DFT results

[DFT-r2SCAN] NaTiO(BO3) (#62): crystal density = 3.16 g cm⁻³, signed distance to the hull of all other phases (positive above) = 42 meV/atom, atomisation energy per atom = 6.12 eV atom⁻¹
[DFT-r2SCAN] CdZn2 (Fd-3m): crystal density = 8.13 g cm⁻³, signed distance to the hull of all other phases (positive above) = 45 meV/atom, N(EF) = 0.26 per eV per atom
[DFT-r2SCAN] Ba2YbPt2 (#71): crystal density = 9.14 g cm⁻³, atomisation energy per atom = 4.28 eV atom⁻¹, N(EF) = 0.87 per eV per atom
[optB86b-vdW] PSBr (#40): crystal density = 2.81 g cm⁻³
[DFT-r2SCAN] LiGa3O2F6 (#164): crystal density = 4.57 g cm⁻³, signed distance to the hull of all other phases (positive above) = 45 meV/atom, atomisation energy per atom = 4.44 eV atom⁻¹
[r2SCAN+rVV10] MgIn2Te (#123): crystal density = 5.91 g cm⁻³, signed distance to the hull of all other phases (positive above) = 100 meV/atom, atomisation energy per atom = 2.82 eV atom⁻¹, N(EF) = 0.23 per eV per atom
[DFT-r2SCAN] CaCo2PdO6 (C2/m): crystal density = 5.12 g cm⁻³, atomisation energy per atom = 4.80 eV atom⁻¹
[DFT-r2SCAN] ScAuSi (#187): crystal density = 8.44 g cm⁻³, signed distance to the hull of all other phases (positive above) = -56 meV/atom, N(EF) = 0.12 per eV per atom
[r2SCAN+rVV10] Sb2Te (#164): crystal density = 6.84 g cm⁻³, atomisation energy per atom = 2.67 eV atom⁻¹, N(EF) = 0.583 per eV per atom
[DFT-PBEsol] NaBa2O (#140): crystal density = 3.08 g cm⁻³, N(EF) = 0.71 per eV per atom
[r2SCAN+rVV10] Cs2HgBr4 (#62): crystal density = 4.76 g cm⁻³, signed distance to the hull of all other phases (positive above) = 5 meV/atom, atomisation energy per atom = 2.61 eV atom⁻¹
[DFT-r2SCAN] MgHfBi (#129): crystal density = 9.53 g cm⁻³, signed distance to the hull of all other phases (positive above) = -59 meV/atom, atomisation energy per atom = 3.76 eV atom⁻¹, N(EF) = 0.25 per eV per atom
[DFT-PBEsol] NaMo2S4 (R-3m): crystal density = 4.85 g cm⁻³, N(EF) = 0.57 per eV per atom
[DFT-r2SCAN] Cs4MgBr6 (#140): crystal density = 3.49 g cm⁻³, signed distance to the hull of all other phases (positive above) = 29 meV/atom, atomisation energy per atom = 3.07 eV atom⁻¹
[DFT-r2SCAN] Na2ZnTiO4 (#13): crystal density = 4.36 g cm⁻³, signed distance to the hull of all other phases (positive above) = 32 meV/atom, atomisation energy per atom = 4.83 eV atom⁻¹
[r2SCAN+rVV10] Pd2TiTe2 (#122): crystal density = 7.43 g cm⁻³, atomisation energy per atom = 4.37 eV atom⁻¹
[r2SCAN+D4] Li3(OH)2I (#59): crystal density = 2.61 g cm⁻³, signed distance to the hull of all other phases (positive above) = 21 meV/atom
[r2SCAN+D4] ThNI (#129): crystal density = 7.80 g cm⁻³, signed distance to the hull of all other phases (positive above) = -368 meV/atom
[r2SCAN+rVV10] Na2PbBi (#225): crystal density = 7.03 g cm⁻³, signed distance to the hull of all other phases (positive above) = 69 meV/atom, atomisation energy per atom = 2.25 eV atom⁻¹, N(EF) = 0.45 per eV per atom
[DFT-r2SCAN] Li3Cu4CoO8 (#12): crystal density = 5.37 g cm⁻³, signed distance to the hull of all other phases (positive above) = 42 meV/atom, atomisation energy per atom = 4.21 eV atom⁻¹, N(EF) = 0.26 per eV per atom
[r2SCAN+rVV10] LaNiCuGe2 (#119): crystal density = 7.73 g cm⁻³, signed distance to the hull of all other phases (positive above) = 22 meV/atom, atomisation energy per atom = 4.94 eV atom⁻¹, N(EF) = 0.42 per eV per atom
[DFT-r2SCAN] DyRh3B2 (#191): crystal density = 10.47 g cm⁻³, signed distance to the hull of all other phases (positive above) = -3 meV/atom, N(EF) = 0.35 per eV per atom
[r2SCAN+U] Li2FeCrO4 (#166): crystal density = 4.31 g cm⁻³, signed distance to the hull of all other phases (positive above) = 19 meV/atom
[DFT-r2SCAN] ThRu (Cmcm): crystal density = 12.39 g cm⁻³, signed distance to the hull of all other phases (positive above) = -113 meV/atom, atomisation energy per atom = 6.66 eV atom⁻¹, N(EF) = 0.60 per eV per atom